DFT results

The reaction Si-N + H2S → Si-SH + H-N of one molecule with one Si-N bond in SiOCN (amorphous, 11 at% H, model formula Si40O40N18C10H14) (at one 1.72 Å bond picked for a low transition state, with the attacked Si bonded to 1 O and 3 N, and the leaving N to 1 H and 2 Si at angles of 116° and 116° to the bond, in the product) was studied in r2SCAN+rVV10 (remark: the glass is a bond-switching model; the attacked bond doesn't fully break), where its distance between the attacked Si and the leaving N equals 1.93 Å, its d(Si–S) between the attacked atom and the S from the molecule equals 2.31 Å, its d(S_molecule–H_transferred) equals 2.45 Å and its r(leaving N···transferred H) equals 1.03 Å.
The reaction Si-N + CH3OH → Si-OCH3 + H-N of one molecule with one Si-N bond in amorphous Si2N2O (at one 1.72 Å bond picked for a low transition state, with the attacked Si bonded to 1 O and 3 N, and the leaving N to 3 Si at angles of 87° and 122° to the bond, with the molecule beside it, before it reacts) was studied in r2SCAN+rVV10 (remark: a learned potential made the glass), where its distance between the attacked Si and the leaving N equals 1.73 Å, its d(Si–O) between the attacked atom and the O from the molecule equals 2.04 Å, its d(O_molecule–H_transferred) equals 0.99 Å and its r(leaving N···transferred H) equals 3.43 Å.